* (110) GaHf$_{2}$Nb surface (space group P4/mmm), 9.7 Å film: PET-MAD-S 1.6 (machine-learned potential) surface energy σ 1.9 J m-2
* (110) Ru$_{5}$Si$_{4}$Ti surface (space group P4/mmm), 4.2 Å film: r2SCAN+SOC (remark: doubtful: it includes the strain energy of another functional's geometry) surface energy σ 2.1 J m-2
* Hf2Au3 (space group P4/nmm), (001) surface, 14.9 Å film: MACE-MPA-0 (machine-learned potential) surface energy σ 2.2 J m-2
* (110) In$_{2}$PSb surface (space group I$\bar{4}$2d), 4.4 Å film: r2SCAN+D3(BJ) surface energy σ 0.6 J m-2
* (101) alpha-sodium aluminium hydride surface, 13.5 Å film: HISS (remark: doubtful: it includes the strain energy of another functional's geometry) surface energy σ 0.2 J m-2
* (010) AsCs$_{2}$Tl surface (space group P2$_{1}$/m), 7.5 Å film: r2SCAN meta-GGA surface energy σ 0.2 J m-2
* Y2CuAl3 (space group P63/mmc), (10-10) surface, 14.3 Å film: DFT (PBEsol) surface energy σ 1.4 J m-2
* (101) AgCu surface (space group P4/nmm), 8.3 Å film: EAM (force field) surface energy σ 1.2 J m-2
* (100) FeLaRuSi$_{2}$ surface (space group I$\bar{4}$m2), 6.2 Å film: vdW-DF-cx (remark: doubtful: it includes the strain energy of another functional's geometry) surface energy σ 2.2 J m-2
* (11$\bar{2}$0) Mo$_{2}$P$_{4}$TaW surface (space group P3m1), 8.1 Å film: DFT (PBEsol) surface energy σ 2.7 J m-2
* AuAg8 (space group I4/mmm), (100) surface, 4.3 Å film: GAM (remark: doubtful: it includes the strain energy of another functional's geometry) surface energy σ 0.7 J m-2
* (110) InMg$_{3}$Pd$_{2}$ surface (space group P4/mmm), 6.6 Å film: HSE06 hybrid DFT (remark: doubtful: it includes the strain energy of another functional's geometry) surface energy σ 0.9 J m-2
* (11$\bar{2}$0) Cd$_{2}$MgS$_{4}$Zn surface (space group R3m), 6.0 Å film: r2SCAN meta-GGA surface energy σ 0.5 J m-2
* AuCu (space group Pm-3m), (110) surface, 10.8 Å film: DFT-LDA (remark: doubtful: it includes the strain energy of another functional's geometry) surface energy σ 1.4 J m-2
* (100) CdHg$_{2}$S$_{3}$ surface (space group Imm2), 10.4 Å film: MS-B86bl (remark: doubtful: it includes the strain energy of another functional's geometry) surface energy σ 0.2 J m-2
* (10$\bar{1}$0) Al$_{3}$IrTa$_{2}$ surface (space group P6$_{3}$/mmc), 8.9 Å film: DFT (PBEsol) surface energy σ 2.1 J m-2
* (110) AgCuHf$_{2}$ surface (space group P4mm), 9.4 Å film: DFT (PBEsol) surface energy σ 1.9 J m-2
* (100) Co$_{2}$Ni$_{7}$Pt$_{2}$ surface (space group C2/m), 11.4 Å film: r2SCAN meta-GGA surface energy σ 2.5 J m-2
* Ta4GaGeC2 (space group P-6m2), (11-20) surface, 6.3 Å film: SevenNet-l3i5 (machine-learned potential) surface energy σ 2.1 J m-2
* CsAlTe2 (space group C2/c), (001) surface, 11.9 Å film: sX-LDA (remark: doubtful: it includes the strain energy of another functional's geometry) surface energy σ 0.4 J m-2
* (100) AlSiTa$_{4}$ surface (space group I422), 9.3 Å film: HSE12s (remark: doubtful: it includes the strain energy of another functional's geometry) surface energy σ 3.3 J m-2
* (100) BaScSn surface (space group P4/nmm), 5.0 Å film: HSE06 hybrid DFT (remark: doubtful: it includes the strain energy of another functional's geometry) surface energy σ 0.7 J m-2
* (10$\bar{1}$0) Pd$_{6}$SnTe$_{2}$ surface (space group P$\bar{6}$2m), 12.9 Å film: DFT (PBEsol) surface energy σ 0.8 J m-2
* CaLaPTe (space group R3m), (11-20) surface, 10.8 Å film: r2SCAN meta-GGA surface energy σ 1.0 J m-2
* Zn2SiO4 (space group I-42m), (101) surface, 8.1 Å film: SCAN (remark: doubtful: it includes the strain energy of another functional's geometry) surface energy σ 0.8 J m-2
* (001) NiRh$_{8}$ surface (space group I4/mmm), 3.8 Å film: HSE06 hybrid DFT (remark: doubtful: it includes the strain energy of another functional's geometry) surface energy σ 2.6 J m-2
* (100) Cu$_{2}$Pt$_{2}$Y surface (space group I4/mmm), 3.7 Å film: MACE-MPA-0 (machine-learned potential) surface energy σ 1.2 J m-2
* (110) FeTa$_{2}$V surface (space group Fm$\bar{3}$m), 10.8 Å film: MACE-MPA-0 (machine-learned potential) surface energy σ 2.3 J m-2
* (10$\bar{1}$1) AgPt surface (space group P$\bar{3}$m1), 9.3 Å film: DFT (PBEsol) surface energy σ 1.7 J m-2
* RuCo2Ni (space group R3m), (11-20) surface, 7.6 Å film: PET-OMat-S (machine-learned potential) surface energy σ 2.4 J m-2
* SrRhGe3 (space group I4mm), (100) surface, 6.6 Å film: r2SCAN+SOC (remark: doubtful: it includes the strain energy of another functional's geometry) surface energy σ 0.9 J m-2
* (010) AlCu$_{5}$Pt$_{6}$ surface (space group Cmmm), 5.9 Å film: HSE06 hybrid DFT (remark: doubtful: it includes the strain energy of another functional's geometry) surface energy σ 1.8 J m-2